First-principles data

Calculations on the F adatom on Cl-terminated Si(111), each top Si atom bearing one Cl (0.87 adsorbates per nm²) with r2SCAN+rVV10 (remark: a bond of the surface opens) yield a shortest bond from adsorbate F to surface Si of 1.62 Å.